Computed values

Compound; Case; Method; Remark; Ruthenium 3d5/2 core-electron binding energy shift (ΔCEBE) from Ru bonded to 4 O in gaseous RuO4 [eV]; Final-state contribution to the Ru 3d5/2 core-level shift relative to Ru bonded to 4 O in gas-phase RuO4 [eV]
OH/H-terminated Si0.5Ge0.5(100) (OH on Si and H on Ge of each dimer, alternating sides along the row); Ru atom (bonded to 4 O) of intact adsorbed RuO4, surface concentration Γ = 0.82 nm⁻²; r²SCAN ΔSCF on r²SCAN+rVV10 geometries; "not checked against measurements; one random arrangement of the alloy; at best metastable, as a reacted form is lower; a bond of the surface opens; less sure, as electrons probably drifted into a level that the hole pulls down; less sure for a transition metal in a compound"; -6.96; -3.17